DFT results

Crystal; Space group; Theory; Result
RuOF3; P2_12_12_1; r2SCAN meta-GGA; "rms displacement of Ru along the a axis at 298 K 0.075 angstrom; RMS atomic displacement (Ru, b axis, 298 K) 0.067 angstrom; √⟨u_c²⟩ of Ru at 298 K 0.068 angstrom; rms displacement of O along the a axis at 298 K 0.101 angstrom; RMS atomic displacement (O, b axis, 298 K) 0.088 angstrom; √⟨u_c²⟩ of O at 298 K 0.094 angstrom"
AuCr(SO4)2; C2/m; r²SCAN + spin-orbit coupling; "Cr orbital moment for magnetization along [0.73 −0.09 1] -0.029 Bohr magnetons; Cr orbital moment for magnetization along [1 −0.32 −0.71] -0.026 Bohr magnetons"